At the DFT (r2SCAN) level, Li7 Nb9 O18 in P63/mmc, hexagonal shows a magnetic moment per atom of 0.00 μ_B/atom.

At the DFT (r2SCAN) level, the (0001) surface plane of 2H-MoSe2 shows an E_vac − E_VBM of 5.43 eV.

According to DFT (r2SCAN), WTc2Si in Fm-3m has a shear modulus of 124 GPa and an E of 329 GPa.

According to DFT (r2SCAN), Fe7 Ga3 W2 in Immm, orthorhombic has a magnetic moment per atom of 0.00 μ_B/atom.

At the DFT (r2SCAN) level, Al5 Ir6 Zn1 in P4/mmm, tetragonal shows a shear modulus of 137 GPa and an E of 347 GPa.

At the hybrid DFT (HSE06) level, Cu16 Ga1 O32 Y7 in P2, monoclinic shows a theoretical VBM–CBM gap of 2.06 eV.

According to DFT (r2SCAN), Al2 O1 Sc6 in Fm-3m, cubic has a bulk modulus K of 84 GPa.

At the r2SCANh level, Cu2 Ge1 Se4 Sr1 in I-42m, tetragonal shows a formation energy per atom of -0.82 eV atom⁻¹.

At the r2SCAN+rVV10 level, Cd1 Pd2 Te6 in R-3, rhombohedral shows a formation energy per atom of -0.29 eV atom⁻¹.

According to DFT-PBEsol, the (001) surface plane of Ge1 Hf3 Si5 in Cmcm, orthorhombic has a γ_surf of 1.62 J/m^2.

At the r2SCAN+rVV10 level, Ag1 C2 Ga1 O6 in R-3, rhombohedral shows a bulk modulus K of 101 GPa.

According to hybrid DFT (HSE06), N2 Sn1 Zn1 in P3m1, trigonal has a theoretical VBM–CBM gap of 1.77 eV.